{"compound": "fluorine-passivated α-Al2O3(0001) with 15.3 fluorine atoms per nm²", "system": "reaction Al* + 3 F* + 2 Zn(C2H5)2(g) → Al vacancy + AlF(C2H5)2(g) + 2 ZnF(C2H5)(g) at a top Al atom (originally bonded to 3 O and 3 F), 1.37 nm² supercell", "method": "ωB97M-V//r²SCAN+rVV10", "remark": "r2SCAN+rVV10 missed its lab check on which materials etch", "overall reaction energy per atom removed [eV]": 6.02}
{"compound": "Ia-3 phase of In2O3 in which yttrium substitutes for 6.25% of the indium atoms (1.9×10²¹ dopants per cm³)", "system": "dopants: neutral and periodic, site neighbors: 6 O, lattice: undoped r2SCAN, site symmetry: 2, SOC: off", "method": "TASK on r²SCAN geometries", "remark": "the same calculation in HSE06 missed its lab check; another form is close in energy, and other methods may prefer it", "theoretical change in the band gap on doping (between the host-like band edges) [eV]": 0.245}
{"compound": "iPrOH adsorbed on α-cristobalite SiO2(101) with 4.9 single silanols per nm²", "system": "coverage 0.61 per nm², intact", "method": "ωB97M-V//r²SCAN+rVV10", "remark": "the same calculation in r2SCAN+rVV10 missed its lab check", "adsorption energy (negative if bound) [eV]": -0.87}
{"compound": "amorphous InGaZnO4", "system": "Zn atom (bonded to 4 O; 2.86 Å from the defect) at an O vacancy holding one H (charge +1; as H on metal; the missing O was bonded to 1 In, 1 Ga and 2 Zn; nearest metals Zn at 2.1 Å, Ga at 2.1 Å, In at 2.1 Å, Zn at 2.3 Å and Zn at 3.3 Å)", "method": "r2SCAN", "remark": "such values missed their lab check; a learned potential made the glass", "quadrupole coupling C_Q of ⁶⁷Zn [MHz]": 21.8, "field-gradient asymmetry η": 0.48}
{"compound": "Mo(110) with half a monolayer of O adsorbed at three-fold hollows in a (2×1) pattern", "system": "I atom (bonded to Hf, and to 2 Mo of the surface) of intact adsorbed HfI4, θ = 0.89 nm⁻²", "method": "RPBE ΔSCF on r²SCAN+rVV10 geometries", "remark": "its lab check passed, but had no case like this", "core-level I 3d5/2 binding energy (from the Fermi level, calibrated to one measured line) [eV]": 619.61}
{"compound": "Mn at the Σ9 (221)[1-10] symmetric tilt grain boundary in fcc Ir", "system": "one solute atom per 0.89 nm²", "method": "r2SCAN", "remark": "not checked against measurements", "free-surface segregation energy from a substitutional site in bulk Ir (negative if bound) (solute at its most stable site on either fracture surface) [eV]": -0.58}
{"compound": "uncharged aqueous species [TiF(OH)3(H2O)2]", "system": "distorted octahedral singlet complex", "method": "ωB97M-V/SMD//B3LYP-D4 with no outer waters", "intrinsic atomic orbital charge on Ti [e]": 1.53, "intrinsic atomic orbital charge on the F ligand [e]": -0.58, "mean intrinsic atomic orbital charge per water ligand [e]": 0.13, "mean intrinsic atomic orbital charge per hydroxide ligand [e]": -0.40, "intrinsic atomic orbital charge on the most positive H [e]": 0.431}
{"compound": "HfO2", "space_group": "Pca21", "system": "Mn migration by the interstitial mechanism, path: the lowest for long-range travel along one line, charge +3", "method": "HSE06", "remark": "depends on the cell's size; the supercell may bias an open shell's anisotropy; not checked against measurements", "lowest principal value of the saddle's elastic dipole less the ground state's orientation average (positive if it expands the crystal) [eV]": -12.8, "middle principal value of the saddle's elastic dipole less the ground state's orientation average (positive if it expands the crystal) [eV]": 2.4, "highest principal value of the saddle's elastic dipole less the ground state's orientation average (positive if it expands the crystal) [eV]": 31.4}
{"compound": "elementary step hfac* → CF3C(O)CC(CF3)O* + H* over Rh(211)", "system": "hfac: hexafluoroacetylacetonate", "method": "optB88-vdW//rev-vdW-DF2", "remark": "not checked against measurements", "reaction energy (each species adsorbed separately) [eV]": 0.41}
{"compound": "gas-phase dissociative electron attachment e⁻ + GeCl(OMe) → GeCl + OCH3⁻", "method": "ωB97M-V//ωB97X-D3(BJ)", "remark": "not checked against measurements", "thermochemical threshold energy at 0 K [eV]": 2.41}
{"compound": "gaseous Sc(OMe)", "system": "name: methoxoscandium", "method": "PBE0-D3(BJ)//ωB97X-D3(BJ)", "remark": "not checked against measurements", "adiabatic ionization energy [eV]": 6.04, "vertical electron affinity [eV]": 0.39, "adiabatic electron affinity [eV]": 0.54, "anion vertical detachment energy [eV]": 0.70}
{"compound": "ZrSi", "space_group": "Cmcm", "system": "interstitial Zr, having pushed one Si off its site", "method": "RPBE + defect scattering theory", "remark": "not checked against measurements; may not be converged with the cell's size; less reliable, as a host atom has left its site", "residual resistivity in the dilute limit (averaged over directions) [μΩ cm per at.%]": 73.2}
{"compound": "amorphous In-Ga-Zn oxide (In:Ga:Zn = 1:1:2)", "system": "O atom (bonded to 1 In, 1 Ga and 1 Zn; to 1 In, 1 Ga and 2 Zn without the defect; 2.39 Å from the defect) at an O vacancy (charge 0; the missing O was bonded to 1 In, 1 Ga and 2 Zn; nearest metals Zn at 1.6 Å, In at 1.9 Å, Zn at 2.3 Å, Ga at 2.5 Å and Zn at 3.2 Å)", "method": "LAK on r²SCAN geometries", "remark": "such values missed their lab check; a learned potential made the glass; it may ionize in a larger cell; includes a lasting rearrangement of the glass", "quadrupole coupling C_Q of ¹⁷O [MHz]": 3.24}
{"compound": "Cl at the 70° (10 -6 -4 1)/(8 -6 -2 -9) asymmetric GB in hcp Ru", "system": "minimum-energy arrangement found, solute density 7.94 atoms nm⁻²", "method": "r²SCAN + Landauer transport", "remark": "this method missed its lab check on pure metals' clean boundaries; the solute changed the boundary's structure; a lower structure may exist; without spin, though a magnetic state lies lower", "specific resistance added to the clean boundary's [fΩ m²]": 0.568, "specific resistance [fΩ m²]": 1.33, "mean electron reflection probability (incident from the (10 -6 -4 1) grain) [%]": 65.6, "mean electron reflection probability (incident from the (8 -6 -2 -9) grain) [%]": 69.8, "Landauer conductance per area [×10¹⁵ S/m²]": 0.5098}
{"compound": "β-Si3N4(0001), surface coverage 6.0 NH2 nm⁻² and 6.0 NH nm⁻²", "system": "reaction N-H* + Mo(NtBu)2(NMe2)2 → N-Mo(NtBu)2(NMe2)* + HNMe2 (first ligand exchange), 1.50 nm² supercell", "method": "ωB97M-V//r²SCAN+rVV10", "remark": "r2SCAN+rVV10 missed its lab check on barriers", "activation barrier (from the adsorbed state) [eV]": 0.93, "transition-state energy (relative to the separated reactants) [eV]": 0.08, "reverse barrier (from the adsorbed products) [eV]": 0.74}
{"compound": "gas-phase dissociation SiF2(NiPr2)⁺ → SiF2 + NiPr2⁺ (rearranged)", "method": "ωB97M-V//ωB97X-D3(BJ)", "remark": "not checked against measurements", "dissociation energy at 0 K [eV]": 0.33}
{"compound": "an isolated pair of neutral S and Ni atoms", "system": "lowest electronic state found, spin-unrestricted", "method": "scalar-relativistic MP2", "remark": "unlike r2SCAN's", "net number of unpaired spins (1.4 Å apart)": 0.00, "net number of unpaired spins (1.5 Å apart)": 0.00, "net number of unpaired spins (1.6 Å apart)": 0.00}
{"compound": "gas-phase dissociative ionization e⁻ + 1-C6H12 → CH2CHCH2CH2CH2⁺ (rearranged) + CH3 + 2 e⁻", "system": "parent molecule: 1-hexene", "method": "PBE0-D3(BJ)//ωB97X-D3(BJ)", "thermochemical threshold energy at 0 K [eV]": 10.42}
{"compound": "clean (110) surface of tungsten", "system": "C atom (bonded to H and 2 C, and to W of the surface) of intact adsorbed acetylacetone (enol), θ = 0.88 nm⁻²", "method": "RPBE ΔSCF on r²SCAN+rVV10 geometries", "remark": "not checked against measurements", "core-level C 1s binding-energy shift (relative to C bonded to H and 2 C in gaseous Hacac, after adding the adsorbate-free surface's work function) [eV]": -1.26}
{"compound": "dissociative electron attachment to gas-phase SbHBr yielding SbBr⁻ + H", "method": "CCSD(T)//ωB97X-D3(BJ)", "remark": "not checked against measurements", "thermochemical threshold energy at 0 K [eV]": 0.88}
{"compound": "free-standing (101) slab of polar orthorhombic (Pca21) ZrO2 with 8 cation layers", "system": "polar axis [001], coverage of 2 H2O per 37 Å² on each face, with 1 H⁺ per 37 Å² shifted from the positive face to the negative face", "method": "r²SCAN+rVV10", "remark": "the same calculation in HSE06 missed its lab check; sensitive to the arrangement of H; the k-mesh can miss a band edge", "ionisation energy (from the bulk band edge, polarization's positive face) [eV]": 6.69, "ionisation energy (from the bulk band edge, polarization's negative face) [eV]": 5.67}
{"compound": "4H-SiC(0001) with single-bilayer steps and hydrogen passivation everywhere but the reaction site", "system": "reaction BH2* → BH* + H* (decomposition of an adsorbed fragment; the group's H moves to a surface C atom that is two bonds from its site) at two neighbouring atoms of a step's edge (C-BH2 and bare C), 2.62 nm² supercell", "method": "transition-state theory on r²SCAN+rVV10", "remark": "this method missed its lab check on barriers", "log10 of the rate constant of crossing the barrier in s⁻¹ (1100 °C)": 9.9, "log10 of the rate constant of crossing the barrier in s⁻¹ (1350 °C)": 10.4, "log10 of the rate constant of crossing the barrier in s⁻¹ (1600 °C)": 10.7}
{"compound": "SiH4 surface species on tetragonal MoSi2(110) with Mo and Si in the outermost layer", "method": "r²SCAN+rVV10//rev-vdW-DF2", "remark": "the same calculation in rev-vdW-DF2 missed its lab check on binding energies", "harmonic free energy of adsorption at 10 Pa (200 °C) [eV]": -0.34, "harmonic free energy of adsorption at 10 Pa (300 °C) [eV]": -0.11, "harmonic free energy of adsorption at 10 Pa (400 °C) [eV]": 0.12}
{"compound": "rutile TiO2 with 0.9 substitutions per nm² (2 Cl for one O) on its originally clean (110) facet", "system": "1.15 nm² supercell", "method": "r²SCAN+rVV10", "remark": "a rebuilt layer, which a real surface needn't reach; sensitive to the slab's thickness", "highest occupied level of the slab's upper half (relative to vacuum) [eV]": -8.13, "lowest unoccupied level of the slab's upper half (relative to vacuum) [eV]": -5.62}